Calculated properties

ordered Mg0.5Hg0.5O (space group Pmmn, no. 59) | r²SCAN+rVV10 | calculated band gap: 0.00 eV
K2AlH5 (space group P4/mmm, no. 123) | PBEsol+D3(BJ) | calculated band gap: 2.13 eV
CdZn2In2O6 (space group R3m), +1.5% biaxial strain in the (11-20) plane | HSE | calculated band gap: 1.96 eV
Ag3TaSSe3 (space group R3m, no. 160), -2.25% biaxial strain in the (0001) plane, other dimensions held | DD-RSH-CAM | calculated band gap: 3.15 eV
wurtzite zinc(II) oxide, +4.5% shear strain between [0001] and [11-20] | HSE | calculated band gap: 2.46 eV; vs expt.: unstrained ZnO (adamantine, P63mc): band gap 3.3 eV (300 K)
ordered TaSi1.5Ge0.5C2 (space group I-4m2, no. 119), -4.5% biaxial strain in the (110) plane, other dimensions held | HSE | calculated band gap: 0.00 eV
NaC2N2Br (space group C2/m) | HSE | calculated band gap: 6.31 eV
BaMg5P4 (space group P-3m1, no. 164), +0.75% uniaxial strain along [1-100] | r²SCAN | calculated band gap: 1.18 eV